{"formula": "gaseous AsH2(NEtMe)", "case": "name: (ethylmethylamino)arsine", "xc": "ωB97X-D3(BJ)", "Hirshfeld charge on the As atom [e]": 0.16, "least positive Hirshfeld charge on one lone H on the central As [e]": -0.04, "most positive Hirshfeld charge on one lone H on the central As [e]": -0.02, "Hirshfeld charge on the ethylmethylamido ligand [e]": -0.09}
{"formula": "gaseous AsH2(NEt2)⁻", "case": "doublet, anion of: (diethylamino)arsine", "xc": "ωB97X-D3(BJ)", "remark": "the ion is at best metastable", "Hirshfeld charge on the As atom [e]": -0.27, "Hirshfeld charge on each lone H on the central As [e]": -0.07, "Hirshfeld charge on the diethylamido ligand [e]": -0.60, "Hirshfeld spin population on the As atom": 0.56, "Hirshfeld spin population on each lone H on the central As": 0.02, "Hirshfeld spin population on the diethylamido ligand": 0.40}
{"formula": "gaseous AsHCl2⁺", "case": "doublet, cation of: dichloroarsine", "xc": "ωB97X-D3(BJ)", "Hirshfeld charge on the As atom [e]": 0.60, "Hirshfeld charge on the H atom [e]": 0.11, "Hirshfeld charge on each Cl atom [e]": 0.14, "Hirshfeld spin population on the As atom": 0.56, "Hirshfeld spin population on the H atom": 0.09, "Hirshfeld spin population on each Cl atom": 0.17}
{"formula": "gaseous AsOBr⁻", "case": "doublet, anion of: bromooxoarsenic", "xc": "ωB97X-D3(BJ)", "Hirshfeld charge on the As atom [e]": -0.06, "Hirshfeld charge on the O atom [e]": -0.50, "Hirshfeld charge on the Br atom [e]": -0.44, "Hirshfeld spin population on the As atom": 0.70, "Hirshfeld spin population on the O atom": 0.26, "Hirshfeld spin population on the Br atom": 0.05}
{"formula": "gaseous AsOCl⁻", "case": "doublet, anion of: chlorooxoarsenic", "xc": "ωB97X-D3(BJ)", "Hirshfeld charge on the As atom [e]": -0.07, "Hirshfeld charge on the O atom [e]": -0.51, "Hirshfeld charge on the Cl atom [e]": -0.42, "Hirshfeld spin population on the As atom": 0.70, "Hirshfeld spin population on the O atom": 0.26, "Hirshfeld spin population on the Cl atom": 0.05}
{"formula": "gaseous As(SiH3)", "case": "name: (silyl)arsenic", "xc": "ωB97X-D3(BJ)", "Hirshfeld charge on the As atom [e]": 0.01, "Hirshfeld charge on the silyl ligand [e]": -0.01, "Hirshfeld spin population on the As atom": 1.79, "Hirshfeld spin population on the silyl ligand": 0.21}
{"formula": "gaseous AsHPh⁻", "case": "singlet, anion of: hydrido(phenyl)arsenic", "xc": "ωB97X-D3(BJ)", "Hirshfeld charge on the As atom [e]": -0.45, "Hirshfeld charge on the lone H on the central As [e]": -0.08, "Hirshfeld charge on the phenyl ligand [e]": -0.47}
{"formula": "gaseous AsFBr", "case": "name: bromofluoroarsenic", "xc": "ωB97X-D3(BJ)", "Hirshfeld charge on the As atom [e]": 0.30, "Hirshfeld charge on the F atom [e]": -0.20, "Hirshfeld charge on the Br atom [e]": -0.10, "Hirshfeld spin population on the As atom": 0.82, "Hirshfeld spin population on the F atom": 0.07, "Hirshfeld spin population on the Br atom": 0.11}
{"formula": "gaseous AsHF2", "case": "name: difluoroarsine", "xc": "ωB97X-D3(BJ)", "Hirshfeld charge on the As atom [e]": 0.43, "Hirshfeld charge on the H atom [e]": -0.02, "Hirshfeld charge on each F atom [e]": -0.20}
{"formula": "gaseous AsCl2Br", "case": "name: bromodichloroarsine", "xc": "ωB97X-D3(BJ)", "Hirshfeld charge on the As atom [e]": 0.34, "Hirshfeld charge on each Cl atom [e]": -0.12, "Hirshfeld charge on the Br atom [e]": -0.10}
{"formula": "gaseous AsHEt⁻", "case": "singlet, anion of: ethylhydridoarsenic", "xc": "ωB97X-D3(BJ)", "Hirshfeld charge on the As atom [e]": -0.58, "Hirshfeld charge on the lone H on the central As [e]": -0.10, "Hirshfeld charge on the ethyl ligand [e]": -0.32}
{"formula": "gaseous AsMe2(SMe)⁻", "case": "doublet, anion of: (methanethiolato)dimethylarsine", "xc": "ωB97X-D3(BJ)", "remark": "the ion is at best metastable", "Hirshfeld charge on the As atom [e]": -0.08, "Hirshfeld charge on each methyl ligand [e]": -0.17, "Hirshfeld charge on the methanethiolato ligand [e]": -0.59, "Hirshfeld spin population on the As atom": 0.60, "Hirshfeld spin population on each methyl ligand": 0.05, "Hirshfeld spin population on the methanethiolato ligand": 0.30}
{"formula": "gaseous AsH2Et⁺", "case": "doublet, cation of: ethylarsine", "xc": "ωB97X-D3(BJ)", "Hirshfeld charge on the As atom [e]": 0.57, "Hirshfeld charge on each lone H on the central As [e]": 0.08, "Hirshfeld charge on the ethyl ligand [e]": 0.27, "Hirshfeld spin population on the As atom": 0.78, "Hirshfeld spin population on each lone H on the central As": 0.04, "Hirshfeld spin population on the ethyl ligand": 0.14}
{"formula": "gaseous AsOCl2⁺", "case": "singlet, cation of: dichlorooxoarsenic", "xc": "ωB97X-D3(BJ)", "Hirshfeld charge on the As atom [e]": 0.77, "Hirshfeld charge on the O atom [e]": -0.19, "Hirshfeld charge on each Cl atom [e]": 0.21}
{"formula": "gaseous AsN⁺", "case": "doublet, cation of: arsenic mononitride", "xc": "ωB97X-D3(BJ)", "Hirshfeld charge on the As atom [e]": 0.99, "Hirshfeld charge on the N atom [e]": 0.01, "Hirshfeld spin population on the As atom": 0.21, "Hirshfeld spin population on the N atom": 0.79}
{"formula": "gaseous AsH3⁺", "case": "doublet, cation of: arsine", "xc": "ωB97X-D3(BJ)", "Hirshfeld charge on the As atom [e]": 0.66, "Hirshfeld charge on each H atom [e]": 0.11, "Hirshfeld spin population on the As atom": 0.88, "Hirshfeld spin population on each H atom": 0.04}
{"formula": "gaseous AsH2(tBu)", "case": "name: (tert-butyl)arsine", "xc": "ωB97X-D3(BJ)", "Hirshfeld charge on the As atom [e]": 0.08, "Hirshfeld charge on each lone H on the central As [e]": -0.03, "Hirshfeld charge on the tert-butyl ligand [e]": -0.03}
{"formula": "gaseous AsCl2(NEtMe)⁺", "case": "doublet, cation of: dichloro(ethylmethylamino)arsine", "xc": "ωB97X-D3(BJ)", "remark": "the ion is at best metastable", "Hirshfeld charge on the As atom [e]": 0.47, "Hirshfeld charge on each Cl atom [e]": -0.02, "Hirshfeld charge on the ethylmethylamido ligand [e]": 0.58, "Hirshfeld spin population on the As atom": 0.01, "Hirshfeld spin population on each Cl atom": 0.03, "Hirshfeld spin population on the ethylmethylamido ligand": 0.95}
{"formula": "gaseous AsH(CF3)", "case": "name: hydrido(trifluoromethyl)arsenic", "xc": "ωB97X-D3(BJ)", "Hirshfeld charge on the As atom [e]": 0.15, "Hirshfeld charge on the H atom [e]": -0.01, "Hirshfeld charge on the trifluoromethyl ligand [e]": -0.14, "Hirshfeld spin population on the As atom": 0.91, "Hirshfeld spin population on the H atom": 0.02, "Hirshfeld spin population on the trifluoromethyl ligand": 0.07}
{"formula": "gaseous As(NMe2)⁻", "case": "doublet, anion of: (dimethylamido)arsenic", "xc": "ωB97X-D3(BJ)", "Hirshfeld charge on the As atom [e]": -0.60, "Hirshfeld charge on the dimethylamido ligand [e]": -0.40, "Hirshfeld spin population on the As atom": 0.83, "Hirshfeld spin population on the dimethylamido ligand": 0.17}
{"formula": "gaseous AsH2(NEt2)⁺", "case": "doublet, cation of: (diethylamino)arsine", "xc": "ωB97X-D3(BJ)", "remark": "the ion is at best metastable", "Hirshfeld charge on the As atom [e]": 0.37, "Hirshfeld charge on each lone H on the central As [e]": 0.03, "Hirshfeld charge on the diethylamido ligand [e]": 0.56, "Hirshfeld spin population on the As atom": 0.12, "Hirshfeld spin population on each lone H on the central As": 0.03, "Hirshfeld spin population on the diethylamido ligand": 0.82}
{"formula": "gaseous AsBr3⁺", "case": "doublet, cation of: arsenic tribromide", "xc": "ωB97X-D3(BJ)", "Hirshfeld charge on the As atom [e]": 0.46, "Hirshfeld charge on each Br atom [e]": 0.18, "Hirshfeld spin population on the As atom": 0.42, "Hirshfeld spin population on each Br atom": 0.19}
{"formula": "gaseous AsH2I⁻", "case": "doublet, anion of: iodoarsine", "xc": "ωB97X-D3(BJ)", "Hirshfeld charge on the As atom [e]": -0.21, "Hirshfeld charge on each H atom [e]": -0.06, "Hirshfeld charge on the I atom [e]": -0.68, "Hirshfeld spin population on the As atom": 0.70, "Hirshfeld spin population on each H atom": 0.02, "Hirshfeld spin population on the I atom": 0.26}
{"formula": "gaseous AsH(NMe2)⁺", "case": "singlet, cation of: (dimethylamido)hydridoarsenic", "xc": "ωB97X-D3(BJ)", "Hirshfeld charge on the As atom [e]": 0.58, "Hirshfeld charge on the lone H on the central As [e]": 0.04, "Hirshfeld charge on the dimethylamido ligand [e]": 0.38}